rev-vdW-DF2 gives the reaction Ru(EtCp)(dmpd)(g) + 4 H2(g) → Ru(s) + 7 C2H4(g) (dmpd: 2,4-dimethylpentadienyl) (remark: this method missed its lab check, putting depositions too far uphill) a ZPE-uncorrected reaction energy (electronic energies only) of 2.35 eV, a reaction free energy at 200 °C with each gas at 1 bar of 0.28 eV, a reaction free energy at 300 °C with each gas at 1 bar of -0.22 eV and a reaction free energy at 400 °C with each gas at 1 bar of -0.69 eV.
rev-vdW-DF2 gives the reaction MoCp(CO)2(NO)(g) + 2 HCHO(g) → Mo(s) + CO2(g) + 2 C2H2(g) + HCN(g) + 3 CO(g) + 2 H2(g) (remark: this method missed its lab check, putting depositions too far uphill) a ZPE-uncorrected reaction energy (electronic energies only) of 6.01 eV, a reaction free energy at 200 °C with each gas at 1 bar of 1.25 eV, a reaction free energy at 300 °C with each gas at 1 bar of 0.39 eV and a reaction free energy at 400 °C with each gas at 1 bar of -0.47 eV.
rev-vdW-DF2 predicts that the reaction Rh(EtCp)(cod)(g) + 81/2 O3(g) → Rh(s) + 15 CO2(g) + 81/2 O2(g) + 21/2 H2O(g) (cod: 1,5-cyclooctadiene) (remark: this method missed its lab check, putting depositions too far uphill) has a ZPE-uncorrected reaction energy (electronic energies only) of -136.64 eV, a reaction free energy at 200 °C with each gas at 1 bar of -153.20 eV, a reaction free energy at 300 °C with each gas at 1 bar of -156.80 eV and a reaction free energy at 400 °C with each gas at 1 bar of -160.30 eV.